First-principles data

## fergusonite LaNbO4 in C2/c, Fe substituting for Nb, 1 in 4
CAM-B3LYP results
calculated gap between filled and empty levels: 5.539 eV
net spin moment of the cell: 3 μB
largest spin moment on one atom: 2.347 μB

## Ca2ScPd3 in P4/mmm, (110) surface, 9.5 Å film
r2SCAN meta-GGA results
work function: 3.1 eV

## HgTeSe2 in C2/m, sheet, 2 layers
MVS results
calculated smallest direct gap: 1.404 eV

## rhombohedral Ir1 K1 Se2 in R-3m, no. 166
DFT (PBEsol) results
calculated band gap: 0.8 eV

## tetragonal Mo3 Ta1 in P4/mmm, no. 123, vanadium incorporated on the Mo sublattice (site 1 of 4), 1 out of 24
HSE06 hybrid DFT results
density of states within about 0.4 eV of the Fermi level: 0.437 states/eV per atom

## monoclinic Al1 In1 Te3(100) surface in P2<sub>1</sub>/c, no. 14, 12.4-Å-thick slab
HSE03 results
ionization potential: 5.9 eV

## Co5Pt6Cu, (010) film, about 11 Å thick ({110} on the underlying tetragonal axes)
optB88-vdW results
work function: 5.2 eV

## tetragonal Al1 Mo4 S8(001) surface in I-4m2, no. 119, 9.7-Å-thick slab
DFT (PBEsol) results
density of states within about 0.2 eV of the Fermi level: 0.419 states/eV per atom
spin polarisation near the Fermi level: -0.60 %
largest spin moment on one atom: 0.085 μB

## tetragonal In3 Sb1 Se2 in I4/mmm, no. 139, neutral Sb-on-In antisite defect (next to 1 Sb and 5 Se), 30 atoms per supercell, pure elements as reference
SOGGA results
remark: doubtful: it includes the strain energy of another functional's geometry
formation energy: 0.7 eV

## LaScPd2Ga2 in P-3m1, (10-10) surface, 3.8 Å film
DFT (PBEsol) results
work function: 4.2 eV

## hexagonal Cl3 La4 N1 S3 in P6<sub>3</sub>mc, no. 186, C incorporated on the N sublattice, 1 out of 4
B3PW91 results
calculated widest gap near the Fermi level: 2.188 eV
net spin moment of the cell: 1 μB
largest spin moment on one atom: 0.345 μB

## rhombohedral Au3 Ti1 Zn3(0001) surface in R-3, no. 148, 12.0-Å-thick slab
DFT (PBEsol) results
magnetic moment: 0.0 μB/atom

## hexagonal In3 Ir2 Rh1 Zr3 in P-62m, no. 189
HSE06 hybrid DFT results
remark: doubtful: the average over energy may be far from the value at the Fermi level itself, and can even change the other way
density of states within about 0.4 eV of the Fermi level: 0.248 states/eV per atom

## YI3 in R-3, sheet, 1 layer
HSE12s results
calculated band gap: 4.1 eV

## tetragonal ordered Ge<sub>0.6</sub>Si<sub>0.4</sub> in I-4m2, no. 119, neutral missing Ge atom (site 4 of 4), 30-atom supercell, Ge-rich conditions
SevenNet-0 (machine-learned potential) results
formation energy: 2.3 eV

## hexagonal Pd6 Sb2 Sn1(10-10) surface in P-62m, no. 189, 6.4-Å-thick slab
MS-PBEl results
density of states within about 0.2 eV of the Fermi level: 0.511 states/eV per atom